DFT results

CuNbSi (space group P4/nmm, No. 129); r2SCAN; volume per atom: 13.9 Å³ per atom